Simulation summary

Task: estimate the rVV10 result for a (110)-oriented MgNi2Sb surface (Fm-3m) (d_slab = 10.8 Å).
Answer: electron work function 4.22 eV

Q: What does DFT-HSE06 give for Ga2SbAs (Cm) (remark: doubtful: it includes the strain energy of another functional's geometry)?
A: The formation energy referenced to the P63mc phases of GaAs and GaSb is 33.73 meV atom⁻¹.

Q: What does r²SCAN+D3(BJ) give for a free-standing 2D crystal of AsP (P3m1) (1-layer slab) (remark: doubtful)?
A: The ionisation energy is 6.36 eV.

Q: What does optPBE-vdW give for VSCl (C2/m)?
A: The density of states N(E) averaged over approximately E_F ± 0.2 eV is 0.649 states/eV per atom.

Task: estimate the DFT-HSE06 result for a (101)-oriented Pb2SeTe surface (I41/amd) (d_slab = 11.2 Å).
Answer: mean NN distance 2.942 Å, film thickness t from the outermost nuclear positions 10.19 Å and minimum atomic pair distance r_min 2.829 Å

Q: What does DFT-PBEsol give for a (001)-oriented Nb2Te surface (C2/m) (d_slab = 9.5 Å)?
A: The electron work function is 3.75 eV.

Task: estimate the DFT-HSE06 result for a neutral In-on-Ti antisite in InMnTiS3 (Cmcm) (36-atom cell) (remark: not the ground state; doubtful).
Answer: total spin magnetic moment of the cell 22.34 Bohr magnetons and maximum local spin moment 4.001 Bohr magnetons

Q: What does BEEF-vdW give for a Hg substitutional on Ag (Hg_Ag) in AgCu2PS4 (Pmn21) (substituted fraction x = 1/4)?
A: The calculated widest gap in the density of states around E_F is 0.643 eV and the calculated E_gap (HOMO-LUMO) is 0.000 eV.

Task: estimate the r²SCAN+D3(BJ) result for I substituting for Se in 2H-NbSe2 (P63/mmc) (1 in 16).
Answer: lattice parameter a 3.474 Å, cell length c 12.79 Å, average distance from the impurity site to the 3 nearest atoms 2.855 Å and atomic volume change ΔΩ/Ω_0 2.672 %

Q: What does DFT-HSE06 give for a neutral Zr vacancy (site 1 of 3) in Zr5C4N (C2/m) (30-atom cell, from the pure elements) (remark: doubtful: it includes the strain energy of another functional's geometry)?
A: The defect formation energy is 10.35 eV.

Task: estimate the DFT-r2SCAN result for a neutral Na vacancy defect (Vac_Na) (site 1 of 2) in Na2LiRhCl6 (R3) (cell size N_atoms = 30).
Answer: total spin magnetic moment of the cell 1 Bohr magnetons and maximum local spin moment 0.360 Bohr magnetons

Task: estimate the DFT-HSE06 result for a (110)-oriented half-Heusler YbPtSb surface (d_slab = 4.6 Å).
Answer: density of states N(E) averaged over approximately E_F ± 0.2 eV 0.544 states/eV per atom